| Compound | Symmetry | Method | Calculated least direct gap [eV] |
|---|---|---|---|
| CeCrP2N6 | C2/c | HSE | 0.62 |